tetragonal CaAl2Te4(100) [I422], 4.0 Å thick film by PET-MAD-S 1.6 (machine-learned potential) → surface energy 0.2 J/m²
CaPtAl4 [Cmcm], (110) surface, 8.1 Å film by PET-OMAD-S (machine-learned potential) → surface energy 1.2 J/m²
rhombohedral BaSrBiAt(11-20) [R3m], 7.5 Å thick film by r²SCAN → surface energy 0.5 J/m²
rhombohedral LiCrSe2(11-20) [R-3m], 14.6 Å thick film by PBEsol → surface energy 0.9 J/m²
α-Gd2S3(001), 7.5 Å thick film by HSE06 (remark: doubtful: it includes the strain energy of another functional's geometry) → surface energy 0.7 J/m²
rhombohedral BaLa2Pt(11-20) [R-3m], 6.3 Å thick film by PET-MAD-S 1.6 (machine-learned potential) → surface energy 0.7 J/m²
monoclinic CuIrS2(100) [C2/m], 11.7 Å thick film by LDA (remark: doubtful: it includes the strain energy of another functional's geometry) → surface energy 1.1 J/m²
Ta7Mo [R-3m], (11-20) surface, 11.5 Å film by SOGGA (remark: doubtful: it includes the strain energy of another functional's geometry) → surface energy 2.8 J/m²
tetragonal Ca5ZnIn4(110) [P4/mmm], 8.0 Å thick film by r2SCAN+SOC (remark: doubtful: it includes the strain energy of another functional's geometry) → surface energy 0.7 J/m²
tetragonal SrH4N2(110) [I4_1/amd], 5.8 Å thick film by rSCAN (remark: doubtful: it includes the strain energy of another functional's geometry) → surface energy 0.4 J/m²
tetragonal SrGa6(101) [P4/nbm], 7.2 Å thick film by SevenNet-l3i5 (machine-learned potential) (remark: doubtful: the cells may differ in a second way, such as a distortion that only some of them made, so their differences needn't come from the stated change) → surface energy 0.5 J/m²
TaCoCuAl [F-43m], (110) surface, 4.2 Å film by r²SCAN → surface energy 2.2 J/m²
LiAuH2 [R-3m], (11-20) surface, 4.7 Å film by HSE06 → surface energy 0.3 J/m²
orthorhombic MoRhP(010) [Pnma], 7.8 Å thick film by PBEsol → surface energy 2.7 J/m²
Ti2NbPd [P4/mmm], (110) surface, 11.2 Å film by r2SCAN+SOC (remark: doubtful: it includes the strain energy of another functional's geometry) → surface energy 2.1 J/m²
tetragonal WFeIr2(100) [I4/mmm], 7.7 Å thick film by r²SCAN (remark: doubtful: it includes the strain energy of another functional's geometry) → surface energy 3.4 J/m²
hexagonal BaPdP(11-20) [P6_3/mmc], 6.2 Å thick film by HSE06 (remark: doubtful: it includes the strain energy of another functional's geometry) → surface energy 0.8 J/m²
V5Se4 [I4/m], (110) surface, 13.0 Å film by SevenNet-0 (machine-learned potential) → surface energy 0.2 J/m²
hexagonal Mg2Cu3P(10-10) [P6_3/mmc], 12.9 Å thick film by PBEsol → surface energy 1.2 J/m²
tetragonal ordered Hg0.5Zn0.5Te(110) [I-42d], 8.9 Å thick film by PBEsol → surface energy 0.2 J/m²
trigonal Ag8Cu(0001) [P-31m], 20.8 Å thick film by MEAM (force field) → surface energy 0.8 J/m²
orthorhombic ZrTa2C(100) [Cmmm], 7.2 Å thick film by PBEsol → surface energy 2.4 J/m²
trigonal BaTlAs(11-20) [P3m1], 11.5 Å thick film by HISS+SOC (remark: doubtful: it includes the strain energy of another functional's geometry) → surface energy 0.5 J/m²
Zr2Co2Al [Immm], (010) surface, 10.4 Å film by HSE06 (remark: doubtful: it includes the strain energy of another functional's geometry) → surface energy 2.2 J/m²
monoclinic Rb5H3Cl2(100) [C2/m], 12.5 Å thick film by optB88-vdW (remark: doubtful: it includes the strain energy of another functional's geometry) → surface energy 0.4 J/m²
orthorhombic SrMgH4(010) [Cmc2_1], 19.9 Å thick film by HSE06 → surface energy 0.3 J/m²
tetragonal SrInN(100) [P4/nmm], 7.7 Å thick film by vdW-DF2 (remark: doubtful: it includes the strain energy of another functional's geometry) → surface energy 0.7 J/m²
monoclinic Cs2SrZn2S4(110) [C2/m], 11.8 Å thick film by PBEsol → surface energy 0.4 J/m²
MgSc4PdCu2 [R-3m], (11-20) surface, 9.3 Å film by PET-OMAD-S (machine-learned potential) → surface energy 1.1 J/m²
tetragonal RbNa2SbO4(100) [I-42m], 8.9 Å thick film by PBEsol → surface energy 0.5 J/m²
orthorhombic HgZn2S3(100) [Imm2], 7.8 Å thick film by HSE06 → surface energy 0.3 J/m²
CoPdNi [C2/m], (100) surface, 5.3 Å film by r²SCAN → surface energy 1.9 J/m²